First-principles data

Compound	Symmetry	Theory	Remark	Electron effective mass [m_e]
monoclinic CdMg$_{2}$O$_{2}$STeZn	Pm	r2SCAN	doubtful: the gap is so narrow that the bands may be inverted	0.21
Sn2SiGeO8	Immm	revPBE	-	0.24
cubic ordered Zn$_{0.5}$Cd$_{0.5}$In$_{2}$O$_{4}$	F$\bar{4}$3m	PBEsol	-	0.15
trigonal BInN$_{2}$	P3m1	TPSS	-	0.14
trigonal ordered ZnSe$_{0.5}$Te$_{0.5}$	P3m1	WC	-	0.09
Sc3InO6	Pc	SCAN	-	0.59
Zn2Ge2As3P	C2	PBE	doubtful: the gap is so narrow that the bands may be inverted	0.02
orthorhombic ordered NaBiSe$_{0.5}$S$_{1.5}$	Imm2	LDA	doubtful: the k-points may have missed a band edge, or a crossing of bands	0.11